hexagonal hafnium boride HfB2 (P6/mmm, No. 191), Bi_Hf defect
functional: PBEsol on r²SCAN geometries
remark: not checked against measurements; may not be converged with the cell's size
solution energy (against bulk Bi and bulk Hf): 8.73 eV

orthorhombic iridium silicide IrSi (Pnma, No. 62), Zn_Si defect
functional: RPBE on r²SCAN geometries
remark: not checked against measurements
solution energy (against bulk Zn and bulk Si): 1.62 eV

cubic zirconium carbide ZrC (Fm-3m, No. 225), Ge_C defect
functional: optB86b-vdW on r²SCAN geometries
remark: not checked against measurements
solution energy (against bulk Ge and diamond): 2.66 eV

Co_i in amorphous Na2Si2O5, charge -1, Fermi level at mid-gap, mean over cells' lowest sites
functional: r²SCAN+rVV10 on r²SCAN geometries
remark: not checked against measurements; a learned potential made the glass
solution energy (against bulk Co): 4.20 eV
solution energy (against a free Co atom): -0.69 eV